Simulation summary

When KRbLi2I4 (space group Amm2) is calculated with r2SCAN meta-GGA, the average high-frequency dielectric constant is 2.919 and the directionally averaged long-wavelength refractive index is 1.709.
We ran DFT (PBEsol) on KBa2BiO5 (space group Immm) (-3% biaxial strain in the (010) plane, other dimensions held) and found that its average high-frequency dielectric constant is 4.293 and its directionally averaged long-wavelength refractive index is 2.072.
We ran r2SCAN+D3(BJ) on Bi2GeO5 (space group Cmc2_1) and found that its average high-frequency dielectric constant is 4.835 and its directionally averaged long-wavelength refractive index is 2.199.
When RbClF (space group I4/mmm) is calculated with r2SCAN meta-GGA, the average high-frequency dielectric constant is 2.526, the directionally averaged long-wavelength refractive index is 1.589 and the optical anisotropy Δn (ne − no) is 0.419.